We ran r²SCAN on the (10$\bar{1}$0) surface of rhombohedral BaNi$_{2}$Si (R$\bar{3}$m, no. 166) (11.6 Å film) and found that its density of states within about 0.2 eV of the Fermi energy is 0.664 states/eV per atom.